Sr4Pt3Cu (space group Pmm2)
functional: r2SCAN
Sr 4d contribution to N(E$_F$) in states per eV per Sr atom: 0.24
Pt 5d contribution to N(E$_F$) in states per eV per Pt atom: 0.091
Cu 3d contribution to N(E$_F$) in states per eV per Cu atom: 0.040

ordered CaPt$_2$Ga$_{1.5}$Al$_{0.5}$ (space group P-4m2)
functional: r2SCAN
Ca 3d contribution to N(E$_F$) in states per eV per Ca atom: 0.37
Pt 5d contribution to N(E$_F$) in states per eV per Pt atom: 0.22
Ga 4s contribution to N(E$_F$) in states per eV per Ga atom: 0.064
Ga 4p contribution to N(E$_F$) in states per eV per Ga atom: 0.44
Al 3p contribution to N(E$_F$) in states per eV per Al atom: 0.49

niobium subcarbide (space group Pbcn)
functional: r2SCAN
Nb 4d contribution to N(E$_F$) in states per eV per Nb atom: 0.50
C 2p contribution to N(E$_F$) in states per eV per C atom: 0.063

TiRuC (space group P-62m)
functional: r2SCAN
Ti 3d contribution to N(E$_F$) in states per eV per Ti atom: 0.84
Ru 4d contribution to N(E$_F$) in states per eV per Ru atom: 0.69
C 2p contribution to N(E$_F$) in states per eV per C atom: 0.16